Computed values

VNb2C3 in No. 12, (010) face | r²SCAN | work function 3.80 eV